First-principles data

monoclinic P21/c Hf0.5Zr0.5O2 with 3.12% cation-site Ba doping and 1.56% of O sites vacant for charge compensation, film constrained in plane to the (111) net of the polar phase, biaxially strained by -1%, own lowest-energy orientation, alloy modeled by one Zr16Hf15BaO63 SQS by r2SCAN+rVV10 (remark: the monoclinic phase is strongly distorted) -> mean bond length of Ba 2.562 Å, mean bond length of Zr 2.130 Å